First-principles data

- Na2FeSe2 (Ibam): r2SCAN meta-GGA largest atom-resolved magnetic moment 3.33 Bohr magnetons, spontaneous magnetization 0.00 T, min(E$_{non}$-FM) − E$_{FM}$ -11 meV per magnetic atom
- GdRhTl$_{5}$ (No. 123): r2SCAN meta-GGA rigidity modulus 25.2 GPa, modulus of elasticity 67 GPa
- NaScSe$_{2}$ (No. 156): r2SCAN meta-GGA formation enthalpy -1.8 eV atom⁻¹
- LuIrS$_{3}$ (No. 62): r2SCAN+rVV10 ρ 8.74 g cm⁻³, signed distance to the hull of all other phases (positive above) 71 meV/atom, cohesive energy (E$_{coh}$) 5.64 eV atom⁻¹